Computed values

formula  system  functional  remark  Eb (positive if bound) vs. interstitial H 5.3 Å into amorphous In₃GaZn₂O₈, EF at the valence band maximum of amorphous In₃GaZn₂O₈ [eV]  binding energy relative to interstitial H 5.3 Å into amorphous In₃GaZn₂O₈, bound positive, midgap Fermi level of amorphous In₃GaZn₂O₈ [eV]  Eb (positive if bound) vs. interstitial H 5.3 Å into amorphous In₃GaZn₂O₈, EF at the conduction band minimum of amorphous In₃GaZn₂O₈ [eV]
oxygen-vacancy–hydrogen complex near the interface of an amorphous Al₂O₃ film on amorphous In₃GaZn₂O₈  0.4 angstroms inside the In₃GaZn₂O₈ (amorphous) from interface 1  HSE06  one site in one model; a lower structure may be missing; the passivant doesn't stay bonded at the defect; its depth differs with its charge; not checked against measurements  -0.84  -0.84  -0.84